Computed values

We ran SOGGA11 on Hf6 Pt1 Sn1 in P3, No. 143 and found that its density of electronic states g(E) within roughly 0.4 eV on either side of the Fermi level is 0.809 states/eV per atom. When C3 O1 V4 in R$\bar{3}$m, No. 166 is calculated with HSE06, the mean atomic volume is 8.8 Å³ per atom. We ran MACE-MPA-0 (machine-learned potential) on V1 W1 in Cmmm, No. 65 and found that its heat of formation is -0.08 eV per atom. When AlB2-type TiB$_2$ in P6/mmm, No. 191 (+3.38% shear strain between [1-100] and [11-20]) is calculated with LDA, the density of electronic states g(E) within roughly 0.2 eV on either side of the Fermi level is 0.124 states/eV per atom, the E$_{strain}$ is 9.243 meV/atom and the σ$_{shear}$ is 10.74 GPa. We ran optB86b-vdW on Ru1 Sn5 U1 in P4/mmm, No. 123 and found that its computed electronic band gap is 0.00 eV. We ran HSE06 on As1 Ca4 K4 P3 in Pmm2, No. 25 and found that its ρ$_{calc}$ is 2.094 g/cm3 and its mean nearest-neighbour (NN) spacing is 3.007 angstrom. When V1 Zr3 in Cmcm, No. 63 is calculated with r2SCAN, the ρ$_{calc}$ is 6.468 g/cm3, the mean nearest-neighbour (NN) spacing is 2.822 angstrom, the lattice parameter a is 9.918 angstrom, the lattice parameter b is 10.06 angstrom, the c is 3.340 angstrom and the avg. NN distance at the Zr site (14 neighbors) is 3.249 angstrom. We ran r2SCAN+D3(BJ) on C$_{24}$H$_{15}$NF$_6$O$_8$S$_8$ in P$\bar{1}$, No. 2 (remark: doubtful: the cell isn't fully relaxed) and found that its mean atomic volume is 10.4 Å³ per atom. We ran PBEsol+SOC on Lu1 Te1 in P$\bar{6}$m2, No. 187 (on the lattice of HfTe) and found that its density of electronic states g(E) within roughly 0.2 eV on either side of the Fermi level is 0.914 states/eV per atom and its average v$_F$ is 3.936 10⁵ m/s. We ran HSE06 on B1 Mg3 N3 in P4/mmm, No. 123 (-0.75% biaxial strain in the (100) plane) and found that its c is 7.800 angstrom, its ρ$_{calc}$ is 2.845 g/cm3, its mean nearest-neighbour (NN) spacing is 1.740 angstrom, its shortest Mg–X distance (X in the first shell) is 2.002 angstrom, its maximum distance from Mg to its first-shell neighbors is 2.241 angstrom and its out-of-plane strain normal to (100) is 0.190 %. Experimentally, B1 Mg3 N3 (tetragonal, high-pressure phase) has a density of 2.75 g/cm³. When B4NP2As in P3m1 is calculated with SG4, the G$_{VRH}$ is 74.88 GPa, the Young's modulus E in the Hill approximation is 197.3 GPa, the c$_{11}$ is 287.6 GPa, the c$_{12}$ is 170.2 GPa, the c$_{13}$ is 49.76 GPa and the c$_{33}$ is 517.6 GPa. When Pd1 Sn2 Sr1 in Cmcm, No. 63 is calculated with OFR2, the density of electronic states g(E) within roughly 0.2 eV on either side of the Fermi level is 0.424 states/eV per atom. We ran HSE06 on Al2 B2 Nb3 W1 in P3m1, No. 156 and found that its heat of formation is -0.48 eV per atom. When Ag2 Ge2 Sm1 in I4/mmm, No. 139 (+2% biaxial strain in the (001) plane, other dimensions held) is calculated with PBEsol, the density of electronic states g(E) within roughly 0.2 eV on either side of the Fermi level is 2.404 states/eV per atom, the electron spin polarization in an energy window around E$_F$ is 88.08 %, the highest spin magnetic moment among all atomic sites is 5.438 μB, the E$_{strain}$ is 7.612 meV/atom and the average of the two in-plane principal stresses (tension taken as positive) is 3.198 GPa. We ran r2SCAN on Li2 Mg1 Si1 Te4 in I$\bar{4}$2m, No. 121 and found that its c$_{13}$ is 21.73 GPa, its c$_{33}$ is 36.04 GPa, its c$_{44}$ is 13.80 GPa, its ν$_{VRH}$ is 0.315, its longitudinal sound velocity v$_l$ (polycrystalline) is 3.403 km s⁻¹ and its transverse sound velocity v$_t$ of the polycrystalline aggregate is 1.768 km s⁻¹. When Hf4 Rh1 Zr1 in P4/mmm, No. 123 (-0.5% uniaxial strain along [001]) is calculated with r2SCAN, the mean atomic volume is 20.6 Å³ per atom. When Al2 Fe3 Ti1 in P4/mmm, No. 123 (-1.2% biaxial strain in the (001) plane) is calculated with PBEsol+SOC, the density of electronic states g(E) within roughly 0.2 eV on either side of the Fermi level is 0.977 states/eV per atom, the highest spin magnetic moment among all atomic sites is 0.930 μB and the largest orbital moment magnitude on any atom is 0.051 μB. We ran PET-OMat-S (machine-learned potential) on In1 Rb1 S2 in R$\bar{3}$m, No. 166 (on the lattice of RbRhS2) and found that its c$_{44}$ is 50.24 GPa, its ν$_{VRH}$ is 0.337, its longitudinal sound velocity v$_l$ (polycrystalline) is 5.370 km s⁻¹, its transverse sound velocity v$_t$ of the polycrystalline aggregate is 2.661 km s⁻¹ and its Debye characteristic temperature from elastic data is 320.0 K. When As1 Sb1 in P2$_1$/m, No. 11 is calculated with LDA (VWN), the density of electronic states g(E) within roughly 0.2 eV on either side of the Fermi level is 0.195 states/eV per atom and the average v$_F$ is 5.998 10⁵ m/s. We ran PET-MAD-S 1.6+D3(BJ) (machine-learned potential) on Br2 I1 Sc1 in C2/m, No. 12 (-1.2% biaxial strain in the (001) plane) and found that its mean atomic volume is 32.5 Å³ per atom. We ran HSE06 on Cr1 Ni2 O6 Ta1 in R3, No. 146 (remark: doubtful) and found that its hole eff. mass (directional harmonic avg.) is 4.042 mₑ. When Co4 Mn2 Pt3 in C2/m, No. 12 is calculated with PBEsol+DMFT, the largest local d moment surviving at long times in the paramagnet is 3.366 μB and the max. d-shell μ$_{inst}$ is 3.582 μB. We ran LDA on Cd1 F6 Mg1 Tl2 in P4/mmm, No. 123 (at 6 GPa) (remark: doubtful) and found that its hole eff. mass (directional harmonic avg.) is 0.848 mₑ. When Co2 Nb1 Zr2 in Immm, No. 71 is calculated with PBEsol, the Debye characteristic temperature from elastic data is 312.4 K.